Computed values

## β-trisilicon tetranitride, nearest-neighbor O_N–C_Si pair, charge 0, spin 1/2, on the N site with 3 Si at a mean 1.73 Å, about Cs symmetry, nucleus: C with 3 N at 1.44 to 1.46 Å, part of the defect and with the most spin
PBEsol on HSE06 geometries results
¹³C isotropic hyperfine parameter a_iso: 158 MHz
dipolar ¹³C hyperfine coupling constant T (A∥ = a_iso + 2T): 64.9 MHz
local spin population from Voronoi analysis: 0.565 electrons